Calculations on K4Na2SbBi (P-6m2, No. 187) (under uniaxial strain of -3.6% in the [1-100] direction, other dimensions fixed) with hybrid DFT (HSE06) yield a computed minimum vertical band gap of 0.596 eV, a strain energy Es of 4.866 meV per atom and a uniaxial tensile stress (negative in compression) of -1.317 GPa.
Calculations on chalcopyrite CdGeAs2 (I-42d) with DFT (r2SCAN) yield an E_f of -0.16 eV/atom. Experimentally, CdGeAs2 (I-42d) has a formation enthalpy of -64.8 kJ/mol.
Calculations on MnN (I4/mmm) (-1% biaxial strain in the (001) plane) with HSE12 yield a largest atomic spin magnetic moment of 3.635 Bohr magnetons. In experiments on unstrained MnN (θ, tetragonally distorted rocksalt, I4/mmm), the ordered moment is 3.3 μB (for Mn, 298 K, neutron powder diffraction).
With MS-PBEl, we obtain for SnNi2Cr (Pm-3m, No. 221) (remark: not the ground state; doubtful: it includes the strain energy of another functional's geometry) an E_f of 0.01 eV/atom.
With PET-MAD-S 1.6+D3(BJ) (machine-learned potential), we obtain for Te2As2Se (R-3m, No. 166) (remark: without LO-TO splitting) a highest optical phonon frequency at Γ of 226 cm⁻¹.
With hybrid DFT (HSE06), we obtain for LiLaF4 (P4/mmm, No. 123) an electron band mass of 0.78 m0.
Calculations on V2MgO5 (Cmcm, No. 63) (under 12 GPa) with TASK yield a magnetization M of 0.25 μB per atom.
With DFT (r2SCAN), we obtain for Co2Ru2NbZr (Imm2, No. 44) an E_f of -0.14 eV/atom.
Calculations on WNb2ZrC4 (R3m, No. 160) with DFT-PBEsol yield a single-crystal elastic constant C33 of 549.1 GPa, a single-crystal elastic constant C44 of 248.3 GPa, a VRH Poisson's ratio of 0.226, a polycrystalline longitudinal elastic wave velocity vl of 7.946 km s⁻¹, a polycrystalline transverse sound velocity of 4.731 km s⁻¹ and a θD from the mean sound velocity of 697.8 K.
With DFT (r2SCAN), we obtain for NiHf2Si2 (C2/m, No. 12) (+2.4% isotropic strain within the (001) plane) a lattice parameter a of 9.898 Å, a b of 3.947 Å, a unit cell dimension c of 9.277 Å, a crystallographic density Dx of 9.877 g/cm3, a mean nearest-neighbor separation of 2.467 Å and a distance from nickel to the closest atom in its first coordination shell of 2.296 Å.
With TASK, we obtain for GeBrF3 (Cmc2_1, No. 36) (under 3 GPa) an electron band mass of 0.77 m0.
With DFT (r2SCAN), we obtain for Hf4MoGa (P4/mcc) a computed bandgap of 0.00 eV.
With hybrid DFT (HSE06), we obtain for MoMgF6 (P-31c, No. 163) ((0001) in-plane biaxial strain of +1.6%, no out-of-plane cell relaxation) a mean nearest-neighbor separation of 1.962 Å, a distance from fluorine to the closest atom in its first coordination shell of 1.955 Å and a longest center-to-vertex distance in the F coordination polyhedron of 2.010 Å.
With DFT-PBEsol, we obtain for Hf2Mn2CSi2 (I4/mmm, No. 139) (non-spin-polarized) a lattice parameter a of 3.755 Å, a unit cell dimension c of 13.19 Å, a crystallographic density Dx of 9.555 g/cm3 and a mean nearest-neighbor separation of 2.152 Å.
Calculations on Cu10Ag4PtNi (Pm, No. 6) (under uniaxial strain of -1.5% in the [001] direction) with SevenNet-l3i5 (machine-learned potential) yield a strain energy Es of 1.483 meV per atom and a uniaxial tensile stress (negative in compression) of -2.317 GPa.
With DFT (r2SCAN), we obtain for V2CoNi3 (P4/mmm) a magnetization M of 0.49 μB per atom.